Computed values

crystal & system & method & remark & result \\
\hline
amorphous In-Ga-Zn-O (In:Ga:Zn = 3:2:1) & In atom (bonded to 5 O; 2.99 Å from the defect) at an O vacancy (charge +2; the missing O was bonded to 2 In and 1 Ga; nearest metals In at 2.2 Å, Ga at 2.3 Å, In at 2.6 Å, In at 3.0 Å and Ga at 3.4 Å) & r2SCAN & not checked against measurements; a learned potential made the glass; without the cell's charged background, about 0.2 eV higher per unit of positive charge; with the core hole its sign may differ & initial-state In 1s binding-energy shift (relative to its element's mean in the defect-free film) 0.17 eV; initial-state In 1s binding-energy shift (relative to the same atom without the defect) -0.08 eV \\
amorphous In-Ga-Zn-O (In:Ga:Zn = 5:1:6) & In atom (bonded to 5 O and 1 H; to 6 O without the defect; 1.89 Å from the defect) at an O vacancy holding two H (charge 0; as two H on metals; the missing O was bonded to 2 In and 1 Ga; nearest metals Ga at 1.8 Å, In at 2.1 Å, Zn at 3.0 Å, In at 3.2 Å and Zn at 3.4 Å) & r2SCAN & not checked against measurements; a learned potential made the glass; includes a lasting rearrangement of the glass; with the core hole its sign may differ & initial-state In 1s binding-energy shift (relative to its element's mean in the defect-free film) 0.33 eV; initial-state In 1s binding-energy shift (relative to the same atom without the defect) -0.20 eV \\
InGaZnO$_{4}$ in a low-density amorphous state at 5.24 g/cm³ & In atom (bonded to 6 O; 3.88 Å from the defect) at interstitial H (charge +1; as a hydroxyl; nearest metals Zn at 2.5 Å, Zn at 2.6 Å, Zn at 2.6 Å, In at 2.7 Å and In at 3.2 Å) & r2SCAN & not checked against measurements; a learned potential made the glass; includes a lasting rearrangement of the glass; without the cell's charged background, about 0.2 eV higher per unit of positive charge; with the core hole its sign may differ & initial-state In 1s binding-energy shift (relative to its element's mean in the defect-free film) -0.13 eV; initial-state In 1s binding-energy shift (relative to the same atom without the defect) 0.12 eV \\
amorphous In-Zn-O with In:Zn = 1:2 & In atom (bonded to 4 O; 3.33 Å from the defect) at an O vacancy holding two H (charge +2; as one H on metal and a hydroxyl; the missing O was bonded to 2 In and 2 Zn; nearest metals Zn at 2.0 Å, In at 2.1 Å, In at 2.6 Å, Zn at 3.0 Å and Zn at 3.0 Å) & r2SCAN & not checked against measurements; a learned potential made the glass; without the cell's charged background, about 0.2 eV higher per unit of positive charge; with the core hole its sign may differ & initial-state In 1s binding-energy shift (relative to its element's mean in the defect-free film) 0.29 eV; initial-state In 1s binding-energy shift (relative to the same atom without the defect) 0.10 eV \\
amorphous In-Ga-Zn-O (In:Ga:Zn = 5:1:3) & In atom (neighbours O at 2.05, 2.11, 2.13, 2.14 and 2.28 Å; nearest metal Zn at 3.13 Å), defect-free, melt-quenched sample 3 & r2SCAN & not checked against measurements; a learned potential made the glass & initial-state In 1s binding-energy shift (relative to its element's mean in the defect-free film) -0.13 eV \\
amorphous In-Ga-Zn-O (In:Ga:Zn = 3:1:2) & In atom (bonded to 4 O; 3.97 Å from the defect) at interstitial H (charge -1; as H on metal; nearest metals Zn at 1.8 Å, In at 1.8 Å, Ga at 2.3 Å, Zn at 2.6 Å and In at 3.5 Å) & r2SCAN & not checked against measurements; a learned potential made the glass; usually not the lowest form at this charge; without the cell's charged background, about 0.2 eV higher per unit of positive charge; with the core hole its sign may differ & initial-state In 1s binding-energy shift (relative to its element's mean in the defect-free film) 0.23 eV; initial-state In 1s binding-energy shift (relative to the same atom without the defect) -0.14 eV \\
amorphous In-Ga-O with In:Ga = 3:1 & In atom (bonded to 6 O; 2.62 Å from the defect) at an O vacancy holding two H (charge +2; as one H on metal and a hydroxyl; the missing O was bonded to 2 In and 2 Ga; nearest metals Ga at 2.0 Å, In at 2.2 Å, Ga at 2.2 Å, In at 2.7 Å and Ga at 3.4 Å) & r2SCAN & not checked against measurements; a learned potential made the glass; without the cell's charged background, about 0.2 eV higher per unit of positive charge; with the core hole its sign may differ & initial-state In 1s binding-energy shift (relative to its element's mean in the defect-free film) 0.09 eV; initial-state In 1s binding-energy shift (relative to the same atom without the defect) 0.38 eV \\
amorphous In-Ga-Zn-O (In:Ga:Zn = 3:1:1) & In atom (bonded to 7 O; to 6 O without the defect; 3.44 Å from the defect) at interstitial H (charge -1; as H on metal; nearest metals Ga at 1.6 Å, Ga at 2.1 Å, Ga at 3.1 Å, In at 3.2 Å and In at 3.2 Å) & r2SCAN & not checked against measurements; a learned potential made the glass; usually not the lowest form at this charge; without the cell's charged background, about 0.2 eV higher per unit of positive charge; with the core hole its sign may differ & initial-state In 1s binding-energy shift (relative to its element's mean in the defect-free film) -0.26 eV; initial-state In 1s binding-energy shift (relative to the same atom without the defect) 0.01 eV \\
amorphous In-Ga-Zn-O (In:Ga:Zn = 4:2:3) & In atom (bonded to 5 O; 3.19 Å from the defect) at an O vacancy holding one H (charge -1; as H on metal; the missing O was bonded to 2 In and 1 Ga; nearest metals Ga at 1.7 Å, In at 2.1 Å, Zn at 2.7 Å, In at 3.4 Å and Zn at 3.5 Å) & r2SCAN & not checked against measurements; a learned potential made the glass; it may ionize in a larger cell; metals trap two of the electrons, and in HSE06 such forms are almost never as stable as charge +1; includes a lasting rearrangement of the glass; without the cell's charged background, about 0.2 eV higher per unit of positive charge; with the core hole its sign may differ & initial-state In 1s binding-energy shift (relative to its element's mean in the defect-free film) 0.26 eV; initial-state In 1s binding-energy shift (relative to the same atom without the defect) 0.14 eV \\
amorphous In-Ga-O with In:Ga = 2:1 & In atom (bonded to 5 O; 2.77 Å from the defect) at an O vacancy holding two H (charge 0; as two H on metals; the missing O was bonded to 4 In; nearest metals In at 2.1 Å, In at 2.2 Å, In at 2.6 Å, In at 2.6 Å and In at 3.5 Å) & r2SCAN & not checked against measurements; a learned potential made the glass; with the core hole its sign may differ & initial-state In 1s binding-energy shift (relative to its element's mean in the defect-free film) -0.07 eV; initial-state In 1s binding-energy shift (relative to the same atom without the defect) 0.08 eV \\
amorphous In-Ga-Zn-O (In:Ga:Zn = 10:1:1) & In atom (bonded to 6 O; 3.63 Å from the defect) at an O vacancy (charge 0; the missing O was bonded to 3 In; nearest metals In at 1.8 Å, In at 1.8 Å, In at 3.0 Å, In at 3.2 Å and In at 3.5 Å) & r2SCAN & not checked against measurements; a learned potential made the glass; with the core hole its sign may differ & initial-state In 1s binding-energy shift (relative to its element's mean in the defect-free film) -0.06 eV; initial-state In 1s binding-energy shift (relative to the same atom without the defect) -0.02 eV \\
amorphous In-Ga-Zn-O (In:Ga:Zn = 1:1:4) & In atom (bonded to 5 O and 1 H; to 6 O without the defect; 1.93 Å from the defect) at an O vacancy holding one H (charge +1; as H on metal; the missing O was bonded to 1 In and 2 Zn; nearest metals Zn at 1.8 Å, In at 2.0 Å, Zn at 3.0 Å, Zn at 3.1 Å and Ga at 3.1 Å) & r2SCAN & not checked against measurements; a learned potential made the glass; without the cell's charged background, about 0.2 eV higher per unit of positive charge; with the core hole its sign may differ & initial-state In 1s binding-energy shift (relative to its element's mean in the defect-free film) 0.54 eV; initial-state In 1s binding-energy shift (relative to the same atom without the defect) 0.63 eV \\
amorphous In-Zn-O with In:Zn = 1:5 & In atom (bonded to 5 O; 3.76 Å from the defect) at an O vacancy holding one H (charge -1; as H on metal; the missing O was bonded to 4 Zn; nearest metals Zn at 1.8 Å, Zn at 1.9 Å, Zn at 2.4 Å, Zn at 2.6 Å and Zn at 3.2 Å) & r2SCAN & not checked against measurements; a learned potential made the glass; it may ionize in a larger cell; metals trap two of the electrons, and in HSE06 such forms are almost never as stable as charge +1; without the cell's charged background, about 0.2 eV higher per unit of positive charge; with the core hole its sign may differ & initial-state In 1s binding-energy shift (relative to its element's mean in the defect-free film) -0.44 eV; initial-state In 1s binding-energy shift (relative to the same atom without the defect) 0.13 eV \\
amorphous In-Ga-Zn-O (In:Ga:Zn = 1:1:2) & In atom (bonded to 5 O; 3.66 Å from the defect) at interstitial H (charge +1; as a hydroxyl; nearest metals Ga at 2.3 Å, Zn at 2.4 Å, Zn at 2.5 Å, Zn at 2.6 Å and In at 3.1 Å) & r2SCAN & not checked against measurements; a learned potential made the glass; without the cell's charged background, about 0.2 eV higher per unit of positive charge; with the core hole its sign may differ & initial-state In 1s binding-energy shift (relative to its element's mean in the defect-free film) 0.05 eV; initial-state In 1s binding-energy shift (relative to the same atom without the defect) 0.13 eV \\
amorphous In-Ga-Zn-O (In:Ga:Zn = 2:1:3) & In atom (bonded to 5 O; to 6 O without the defect; 2.51 Å from the defect) at an O vacancy holding one H (charge +1; as H on metal; the missing O was bonded to 1 In and 2 Zn; nearest metals Zn at 2.0 Å, Zn at 2.2 Å, In at 2.5 Å, Zn at 3.0 Å and In at 3.1 Å) & r2SCAN & not checked against measurements; a learned potential made the glass; without the cell's charged background, about 0.2 eV higher per unit of positive charge; with the core hole its sign may differ & initial-state In 1s binding-energy shift (relative to its element's mean in the defect-free film) 0.21 eV; initial-state In 1s binding-energy shift (relative to the same atom without the defect) -0.07 eV \\
amorphous In-Ga-Zn-O (In:Ga:Zn = 4:1:1) & In atom (bonded to 5 O; 3.27 Å from the defect) at an O vacancy holding two H (charge 0; as two H on metals; the missing O was bonded to 4 In; nearest metals In at 2.2 Å, In at 2.2 Å, In at 2.2 Å, In at 2.3 Å and In at 3.7 Å) & r2SCAN & not checked against measurements; a learned potential made the glass; includes a lasting rearrangement of the glass; with the core hole its sign may differ & initial-state In 1s binding-energy shift (relative to its element's mean in the defect-free film) 0.45 eV; initial-state In 1s binding-energy shift (relative to the same atom without the defect) -0.08 eV \\